Computed values

the Ta-Nb-Rh compound TaNb14Rh (P4/mmm) was studied in DFT (r2SCAN), where its volume-normalized absorption cross section of a small nanosphere in water (400–700 nm) equals 12 μm²/μm³ and its volume-normalized absorption cross section of a small nanosphere in water (700–1350 nm) equals 3.7 μm²/μm³.
LiAl2(OH)6Br (P63/mcm) was studied in r²SCAN+rVV10 shifted to the HSE06 gap, where its index of refraction at 589 nm for light polarized perpendicular to the c-axis equals 1.57 and its refractive index for 589 nm light polarised parallel to the c-axis equals 1.63.
Within DFT (r2SCAN), the titanium tin sulfide TiSnS2 (P63/mmc) is found to have a sulfur electric field gradient (Vzz) of 2.66 ×10²¹ V/m², a S-site field-gradient asymmetry parameter of 0.00, an absolute value of the nuclear quadrupole coupling constant of sulfur of 4.46 MHz and a maximum sulfur nuclear quadrupole resonance (NQR) frequency of 2.23 MHz.
Within r²SCAN+rVV10, Rb2LiNbS4 (P-1) is found to have an effective mass mn* for electrons 2° away from [1−11] of 1.9 m0, an effective mass mn* for electrons 12° away from [111] of 2.9 m0 and an effective mass mn* for electrons 25° away from [10−1] of 3.9 m0.
Cu4 S1 Se5 (Pmmn) was studied in DFT (r2SCAN), where its ρλ along the worst axis equals 21.8 ×10⁻¹⁶ Ω m².
Within r²SCAN+rVV10, the rubidium lead neptunium sulfide Rb2PbNpS4 (P2/m) is found to have a mean net atomic charge of Rb from Bader analysis of 0.80 e, a mean net atomic charge of Pb from Bader analysis of 1.05 e, a mean net atomic charge of Np from Bader analysis of 2.04 e and a mean net atomic charge of S from Bader analysis of -1.17 e.
Within DFT (r2SCAN), the Sc-Ni-Sn compound Sc2NiSn (P21/m) is found to have an ε′(633 nm) of -0.52 and an imaginary permittivity ε″ at 633 nm of 17.
Within DFT (r2SCAN), the nickel iridium gallium silicide Ni4Ir2GaSi (P-4m2) is found to have a volume-normalized absorption cross section of a small nanosphere in water (400–700 nm) of 14 μm²/μm³ and a volume-normalized absorption cross section of a small nanosphere in water (700–1350 nm) of 4.1 μm²/μm³.
Within DFT (r2SCAN), the Ag-Ga-Bi compound Ag2Ga2Bi (I4/mmm) is found to have a number of electrons in occupied 4d states per Ag atom of 9.7, an occupied Ag 4d band center relative to the Fermi level of -5.31 eV, a number of electrons in occupied 4s states per Ga atom of 1.3, an occupied Ga 4s band center relative to the Fermi level of -6.07 eV, a number of electrons in occupied 4p states per Ga atom of 2.1 and an occupied Ga 4p band center relative to the Fermi level of -3.83 eV.
Within r²SCAN+rVV10, Sr2NiRh (R3m) is found to have a highest spin moment in any atom-centred sphere of 0.20 Bohr magnetons.
Mg2 Na3 O16 P5 (P2/c) was studied in hybrid DFT (HSE06), where its calculated VBM–CBM gap equals 6.76 eV.
Within DFT (r2SCAN), orthorhombic Y2Mo3O12 (Pbcn) is found to have a number of electrons in occupied 4d states per Y atom of 1.0, an occupied Y 4d band centre relative to the VBM of -2.31 eV, a number of electrons in occupied 4d states per Mo atom of 3.4, an occupied Mo 4d band centre relative to the VBM of -3.29 eV, a number of electrons in occupied 2p states per O atom of 4.8 and an occupied O 2p band centre relative to the VBM of -1.57 eV.